- Au$_2$CdSiS$_3$Te [Cm]: DFT-HSE06 calculated E$_g$ (direct) 1.357 eV, hole effective mass m$_h$* harmonically averaged over directions 0.427 mₑ